Calculated properties

Crystal & Symmetry & System & Method & Remark & Result \\
\hline
4H-SiC & No. 186 & Cu interstitial, in the lowest-energy configuration along its migration path & HSE & a rival form or path lies close; not checked against measurements & ΔV$_{rel}$ (q = +1, E$_F$ = E$_V$) 10.1 Å³; relaxation volume in charge state +1 with the Fermi level at the conduction band minimum 10.5 Å³ \\
the aqueous cleavage of the Ge-O bond of GeCl(OH)2-OGeH3 (a cluster model of GeO2) by water & - & 3 further explicit waters, in pure water, associative path & ωB97M-V/C-PCM//B3LYP-D4 & this method missed its lab check & Gibbs free energy of association of the separated reactants into the reactant complex at 25 °C 12.8 kJ mol⁻¹; first transition-state free energy referenced to the reactants at infinite separation (germanium–oxygen bond formation, 25 °C) 20.5 kJ mol⁻¹; ΔG for forming the first intermediate, an adduct, from the separate reactants at 25 °C 10.0 kJ mol⁻¹; ΔG of the second intermediate vs. separated reactants (adduct, 25 °C) 19.4 kJ mol⁻¹; ΔG(separated reactants → adduct IM3) at 25 °C 4.5 kJ mol⁻¹; Gibbs free energy of the fourth transition state (Ge-O bond cleavage) relative to the separated reactants at 25 °C 22.1 kJ mol⁻¹ \\
densified amorphous SiO2 & - & one CO molecule, at one cell's bottleneck, in a ring of 9 Si and 9 O atoms, centred 2.03 Å from the nearest atom of the undisturbed glass, closest contact C to O 2.32 Å & PBE0-D3(BJ) on r2SCAN+rVV10 geometries & not checked against measurements; the glass is a bond-switching model & permeation activation energy E$_P$ (maximum along the most favorable pathway through the glass, measured from the free gas) 1.18 eV; energy barrier for diffusion along the easiest path through the glass (highest point minus lowest-energy site) 1.48 eV \\
dissociation step *Sc(CH$_3$)Br$_2$ → *ScBr$_2$ + *CH$_3$ on the (111) facet of Al$_3$Sc terminated by both Al and Sc & - & - & harmonic transition-state theory on RPBE//rev-vdW-DF2 & - & log10 k$_{fwd}$ (s⁻¹) at 200 °C 6.4; log10 k$_{fwd}$ (s⁻¹) at 300 °C 7.6; log10 k$_{fwd}$ (s⁻¹) at 400 °C 8.4; log10 of the reverse rate constant in s⁻¹ at 300 °C, per site at unit coverages 8.8 \\
N$_2$H$_4$* → 2 NH$_2$* on Ru(0001) & - & - & harmonic transition-state theory on r2SCAN+rVV10//rev-vdW-DF2 & the same calculation in rev-vdW-DF2 missed its lab check on barriers & log10 k$_{fwd}$ (s⁻¹) at 200 °C 9.5; log10 k$_{fwd}$ (s⁻¹) at 300 °C 10.2; log10 k$_{fwd}$ (s⁻¹) at 400 °C 10.6; log10 of the reverse rate constant in s⁻¹ at 300 °C, per site at unit coverages -6.0; log10 of the reaction probability per gas-surface collision at 300 °C 0.0 \\
gaseous CoCl(CO)4 & - & - & ωB97M-V//PBE0-D3(BJ) & a ground state's spin is unsure & spin multiplicity of the ground state 1 \\
the gas-phase dissociative ionization e⁻ + GaCl2(OSiH3) → GaCl(OSiH3) + Cl⁺ + 2 e⁻ & - & - & r2SCAN-D4//ωB97X-D3(BJ) & not checked against measurements & E$_{th}$ (thermochemical, 0 K) 17.15 eV \\
single Mo atom on suspended single-layer 1H-WSe$_2$ with one V_Se in the top face & - & - & r2SCAN+rVV10 & this method missed its lab check; the top is a crossing of two electronic states & energy of the transition state for crossing the sheet, with the free atom as zero 0.12 eV; energy change on moving one Mo atom from the bulk to the transition state for crossing the sheet 6.11 eV; energy of the penetration transition state referenced to the adatom on the pristine sheet 0.84 eV \\
gas-phase oxidative addition MoHCp(CO)2 + SiH4 → MoH2(SiH3)Cp(CO)2 & - & - & PW6B95-D3(BJ)//ωB97X-D3(BJ) & the same calculation in ωB97M-V missed its lab check on transition metals' reaction enthalpies; the bond is only partly broken in the product & heat of reaction ΔH at 298 K -140.9 kJ mol⁻¹ \\
CoSi & No. 198 & Si vacancy & RPBE & the same calculation in r2SCAN missed its lab check on diffusion in compounds & migration energy 0.92 eV; activation enthalpy of diffusion, ΔH$_f$ + ΔH$_m$, at stoichiometry and 300 °C 2.46 eV \\
the gas-phase reaction NbPhCl4 → NbCl4 + Ph & - & - & ωB97M(2)//PBE0-D3(BJ) & not checked against measurements & BDE_298 213.7 kJ mol⁻¹ \\
freestanding 2H-phase WS$_2$ monolayer with one S atom replaced by N under 4% in-plane biaxial tension & - & - & dielectric-dependent range-separated hybrid r2SCAN & such values missed their lab check & (+/0) charge transition level above the VBM 0.19 eV; (+/0) charge transition level below the CBM 1.72 eV; absolute (+1/0) transition level (vacuum level = 0) -5.98 eV; (0/-) charge transition level above the VBM 1.09 eV; (0/-) charge transition level below the CBM 0.81 eV; absolute (0/-1) transition level (vacuum level = 0) -5.07 eV \\